DFT (PBE) gives the (11-20) face of AlAs3GaIn (P3m1, No. 156) (8.2 Å thick layer) an electron affinity of 3.84 eV. HSE06@PBE predicts that the (11-20) face of AlInN2 (R3m, No. 160) (8.3 Å thick layer) has an electron affinity of 4.06 eV. DFT-LDA gives the (0001) face of alpha-quartz silicon(IV) oxide (P3_221, No. 154) (7.3 Å thick layer) an electron affinity of 4.79 eV. Measurements on SiO2 (phase not stated) find an electron affinity of 0.9 eV. DFT (PBE) predicts that a 2D sheet of S8Se5Te3Zr8 has an electron affinity of 5.02 eV. hybrid DFT (HSE06) predicts that the (11-20) surface of InBNP (R3m) (6.8 Å film) has an electron affinity of 4.09 eV. hybrid DFT (HSE06) gives the (100) face of In3P2Sb (I-4m2, No. 119) (8.6 Å thick layer) an electron affinity of 3.69 eV. DFT (PBE) predicts that a (110) film of NaCl (about 8 Å thick) has an electron affinity of 2.04 eV. HSE06@PBE predicts that the (100) surface of Ga3Al2As5 (Imm2) (6.1 Å film) has an electron affinity of 4.63 eV.